4H-carborundum, point defect Be_C, at the k site of the C sublattice, magnetization 2 μB (charge state +2) and 3 μB (charge state +1), metastable geometry in charge state +2 | r2SCAN (remark: it has rearranged away from the named sites; one charge is never the lowest (negative U)) | configuration-coordinate difference ΔQ between the q = +2 and q = +1 equilibrium geometries 6.03 amu^½ Å | maximum displacement of any atom between the q = +2 and q = +1 geometries 1.81 angstrom
cubic cobalt monosilicide [P2_13, No. 198], point defect O_i, at 1 bar O2, assuming no compound formation | PBEsol on rescaled r2SCAN geometries (remark: not checked against measurements) | common logarithm of the equilibrium O-to-host atom ratio in solid solution at 100 °C -21.2 | common logarithm of the equilibrium O-to-host atom ratio in solid solution at 400 °C -13.9 | common logarithm of the equilibrium O-to-host atom ratio in solid solution at 800 °C -10.5
monoclinic indium gallium zinc oxide [P2/m, No. 10], point defect Vac_Zn, Ga and Zn ordered in rows, charge +1, spin 1/2, about C1 symmetry, nucleus: In with 6 O at 2.15 to 2.23 Å, 4.69 Å from the atom with the most spin | DD-PBE0 on HSE06 geometries (remark: the state is in doubt; the isotropic part lacks core polarization) | isotropic hyperfine coupling constant a_iso for ¹¹⁵In -7.04 MHz | b(¹¹⁵In) (A∥ = a + 2b) 0.21 MHz
single Mo adatom on W(110) with Zn in a quarter of its top layer | r2SCAN+rVV10 (remark: the added element's arrangement is assumed) | shortest adatom–W bond length at the global-minimum site 2.43 angstrom | vertical distance above the outermost atom of the clean surface, at the minimum-energy site 1.57 angstrom | net atomic charge from Bader analysis at the most stable site -0.10 e | abs(ms) of the adatom from Hirshfeld partitioning, lowest-energy adsorption site 0.00 μ_B
free-standing ZrO2 slab (parent phase: antipolar orthorhombic Pbca, orientation: (001), cation layers: 6), Miller indices referred to a 10.1 × 5.3 × 5.1 Å cell, 5 H2O adsorbed per 53 Å² surface cell on each side | one-shot HSE06 on r2SCAN+rVV10 orbitals and geometries (remark: not checked against measurements; some molecules are loosely bound and turn easily; sensitive to the arrangement of H; the k-mesh can miss a band edge) | EEA from the bulk CB edge on the high-vacuum-level side of the film 1.78 eV | bulk-based EA of the surface with the lower E_vac 0.74 eV
fluorine-doped silicate glass (SiOF) with 7 at% F (Si36F8O68 supercell), one Kr atom, at rest in the lowest-energy site of one cell, centered 3.19 Å from the nearest atom of the pristine glass, shortest contact Kr–O 3.27 Å | r2SCAN+rVV10 (remark: the glass is a bond-switching model) | Bader effective charge of krypton 0.02 e | maximum displacement magnitude among the glass matrix atoms 0.08 angstrom | deformation energy of the glass 0.01 eV
cubic boron nitride, point defect Cu_i, charge state -1, free-carrier scattering neglected | r2SCAN + T-matrix and Boltzmann transport (remark: this method missed its lab check on dopants that give free carriers; the defect's scattering is probably a little low) | defect concentration at which κ_latt(300 K) is 10% below its defect-free value 1.9e+18 cm^-3 | defect concentration at which κ_latt(300 K) is 50% below its defect-free value 3.2e+19 cm^-3
amorphous Si2N2O with 1.7 NH2, 3.4 OH and 3.4 NH per nm², etch step (*NH)(*O)SiF2 + HF(g) + HF(g) → (*O)SiF3···*NH2 + HF(g) (HF adding across the Si-N back bond, with a second HF as the proton's relay; once the site has reacted with 1 HF), at the Si that starts bonded to F at 1.58, F at 1.60, O at 1.62 and N at 1.68 Å, 1.18 nm² cell | r2SCAN+rVV10 (remark: its edge-sharing tetrahedra may be unusually reactive; one patch of a glass that a learned potential made; one site of one small amorphous model; the surface is metastable, as it has a lower form) | r(Si–F) (newly formed bond, product) 1.68 angstrom | r(N–H) (newly formed bond, product) 1.02 angstrom
free-standing HfO2 slab (parent phase: polar orthorhombic Pca21, orientation: (111), cation layers: 5), c as polar axis, F⁻ bound to the positive polar surface and F on O sites of the negative one, areal density 1 per 45 Å² each | r2SCAN+rVV10 (remark: not checked against measurements) | in-plane surface stress τ in the direction of the 7.11 Å cell vector (positive in tension) 4.21 N/m | tension-positive surface stress at right angles to the cell's 7.11 Å side 3.29 N/m | magnitude of the surface stress fxy (x along the 7.11 Å cell edge) 0.08 N/m
dissociation step cyclo[C(CH2CH3)(SiH3)CHCHCHCH]_ads → CpEt_ads + SiH3_ads on the NiSi(111) slab with Ni and Si in its terminating layer | RPBE//rev-vdW-DF2 (remark: not checked against measurements) | reaction energy E_rxn, non-interacting separate adsorbates -1.29 eV
bismuth-doped germanium (Fd-3m) with a substitutional dopant concentration of 6.8×10²⁰ cm⁻³ (1.56 at.%), periodically repeated neutral dopants, lattice constants fixed at the undoped r2SCAN values, no SOC, L-point conduction band edge | HSE06 on r2SCAN geometries (remark: this method missed its lab check; the sampled k-points may miss some valleys) | optical bandgap increase of the undoped host with as many excess electrons in a homogeneous neutralizing background 0.438 eV | m*e,opt of the undoped host at matched carrier density with jellium compensation 0.166 mₑ | unscreened plasma energy Ep of the undoped host with an equal conduction-electron density on a uniform positive background 2.38 eV
reaction NH3* → NH2* + H* on Ru(0001) precovered with 1.3 chd per nm², 1.59 nm² cell, chd: 1,3-cyclohexadiene | rev-vdW-DF2 (remark: not checked against measurements; the search may have missed a lower arrangement of the layer) | reaction energy E_rxn, non-interacting separate adsorbates -0.22 eV